{"formula": "Pca2_1 Hf0.5Zr0.5O2 (001) slab in vacuum (6 cation layers)", "case": "polar axis c, Hf and Zr in alternate planes, 1×2 cell, with 2 × (OH⁻ added on the positive face and H⁺ added on the negative face), doped with 2 Ga for Hf and 1 O vacancy per 53 Å² cell, dopants in the middle layers", "xc": "r²SCAN+rVV10", "remark": "not checked against measurements; the doped film is only metastable; includes a lasting rearrangement of the host; sensitive to the arrangement of H; the k-mesh can miss a band edge", "surface ionization energy at the positive end of the polarization [eV]": 6.84, "IP on the negative side of the polarization [eV]": 7.00, "electron affinity of the positive polar surface [eV]": 2.75, "electron affinity E_vac − EC on the side with negative bound polarization charge [eV]": 2.90, "calculated bandgap (counting any surface states) [eV]": 4.10}
{"formula": "M-phase (P21/c) Hf0.5Zr0.5O2 (001) film with 6 layers of metal ions and vacuum on both sides", "case": "Hf and Zr in alternate planes, 2×1 cell, bare, doped with 2 N for O and 1 O vacancy per 53 Å² cell, dopants in the outermost cation layer at the face with the lower vacuum level before doping", "xc": "r²SCAN+rVV10", "remark": "not checked against measurements; the k-mesh can miss a band edge", "IP at the higher-vacuum-level face (pre-doping) [eV]": 7.88, "ionization energy of the face with the lower pre-doping vacuum level [eV]": 6.82, "EA on the side with the higher vacuum level before dopant incorporation [eV]": 4.02, "χ at the face whose vacuum level was lower before doping [eV]": 2.95, "calculated bandgap (counting any surface states) [eV]": 3.87}
{"formula": "free-standing fluorite-type CeO2 (Fm-3m) nanosheet with (100) faces and 6 cation layers", "case": "with 1 × (O added as a peroxide) on each face per 29 Å² cell", "xc": "one-shot HSE06 on r²SCAN+rVV10 orbitals and geometries", "remark": "not checked against measurements; the k-mesh can miss a band edge", "ionisation energy (mean of both faces) [eV]": 7.54}
{"formula": "unsupported 6-cation-layer HfO2 (010) slab cleaved from the antipolar Pbca phase", "case": "indexed on a 10.0 × 5.2 × 5.0 Å cell, with 2 × (O replaced by 2 F) on each face per 50 Å² cell", "xc": "one-shot HSE06 on r²SCAN+rVV10 orbitals and geometries", "remark": "not checked against measurements; the k-mesh can miss a band edge", "ionisation energy (mean of both faces) [eV]": 9.00, "Eea averaged over the two sides [eV]": 2.94, "calculated bandgap (counting any surface states) [eV]": 6.06}
{"formula": "M-phase (P21/c) ZrO2 (111) film with 6 layers of metal ions and vacuum on both sides", "case": "bare, doped with 1 Al for Zr and 1 interstitial H per 49 Å² cell, dopants in the second cation layer", "xc": "r²SCAN+rVV10", "remark": "not checked against measurements; the k-mesh can miss a band edge", "ionisation energy I for the face near the dopant sites [eV]": 7.13, "energy from the valence band maximum to the vacuum level at the far face [eV]": 6.90, "electron affinity (EA) at the face closest to the dopants [eV]": 3.10, "depth of the conduction band minimum below the vacuum level of the far face [eV]": 2.86, "calculated bandgap (counting any surface states) [eV]": 4.04}
{"formula": "slab model of the cubic ZrO2 (111) surface (Fm-3m, free-standing, 5 cation layers)", "case": "at +3% biaxial strain, bare, held to its symmetry", "xc": "r²SCAN+rVV10", "remark": "the same calculation in HSE06 missed its lab check; keeps its phase only while its symmetry is held; the k-mesh can miss a band edge", "ionisation potential from the bulk valence band maximum averaged over the two faces [eV]": 6.93}
{"formula": "a free-standing (001) film of 6 cation layers cut from polar orthorhombic (Pca21) ZrO2", "case": "polar axis c, 1×2 cell, with 2 × (OH⁻ added on the positive face and H⁺ added on the negative face), doped with 1 Zn for Zr and 1 O vacancy per 53 Å² cell, dopants in the outermost cation layer at the polarization's negative face", "xc": "one-shot HSE06 on r²SCAN+rVV10 orbitals and geometries", "remark": "not checked against measurements; sensitive to the arrangement of H; the k-mesh can miss a band edge", "surface ionization energy at the positive end of the polarization [eV]": 7.38, "IP on the negative side of the polarization [eV]": 7.37, "electron affinity of the positive polar surface [eV]": 2.23, "electron affinity E_vac − EC on the side with negative bound polarization charge [eV]": 2.22, "calculated bandgap (counting any surface states) [eV]": 5.15}